Calculations on a (001)-oriented surface of Rh3BSb (P-1) with r2SCAN yield a surface energy of 1.2 J/m². With r2SCAN, we obtain for a (311)-oriented surface of Ga7AlP8 (F-43m) a surface energy of 1.2 J/m². With r2SCAN, we obtain for a (013)-oriented surface of La2Cu5Ga3 (Pm) a surface energy of 1.1 J/m². Calculations on a (001)-oriented surface of ZrNbSe4 (P2/m) with r2SCAN+rVV10 yield a surface energy of 0.2 J/m². With r2SCAN+rVV10, we obtain for a (001)-oriented surface of ScSbS3 (Pnma) a surface energy of 0.2 J/m². Calculations on the (101) surface of Sr2IrO4 (Pbam) with r2SCAN yield a surface energy of 1.0 J/m². With r2SCAN, we obtain for a (10-11)-oriented surface of YRhSn (P-62m) a surface energy of 1.3 J/m². With r2SCAN, we obtain for a (11-22)-oriented surface of Sc5Pd3 (P63/mcm) a surface energy of 1.2 J/m². With r2SCAN, we obtain for the (001) surface of SrZr2O5 (Pnma) a surface energy of 1.0 J/m². With r2SCAN, we obtain for a (100)-oriented surface of Li2ZnF4 (P4122) a surface energy of 0.7 J/m². With r2SCAN, we obtain for a (100)-oriented surface of eta-Ti4Zn2N a surface energy of 2.1 J/m². Calculations on a (100)-oriented surface of calcium pyrovanadate (P-1) with r2SCAN yield a surface energy of 0.5 J/m².